With DFT-PBE, we obtain for ordered Hf₀.₅Zr₀.₅Si₂ (space group #51) (+0.5% equibiaxial strain in (010)) a theoretical band gap of 0.0 eV.
With DFT-PBEsol, we obtain for Ag1 Al1 Co1 Cu1 (space group #119) a theoretical band gap of 0.0 eV.